First-principles data

PBEsol ΔSCF on r²SCAN geometries gives a Hf atom (bonded to 5 O at 2.03 to 2.12 Å and 2 Pt at 2.95 to 3.15 Å; 4.2 Å from the defect's centre; 2.7 Å into the amorphous HfO2 from the electrode's outer plane) at H on O's site (1.9 Å into the amorphous HfO2 from the electrode's outer plane) in a stack of Pt/a-HfO2/Pt junction with (111)-oriented electrodes (remark: atoms' shifts narrowly missed their lab check; one small model of the interface; the stack has a lower, rebuilt form; includes a wider rearrangement of the stack; atoms move off their sites; the oxide's binding energies are probably too high) an offset of the solid's Fermi-referenced Hf 4f binding energy from the vacuum-referenced Hf 4f ionization energy of gaseous HfF4 of -9.57 eV.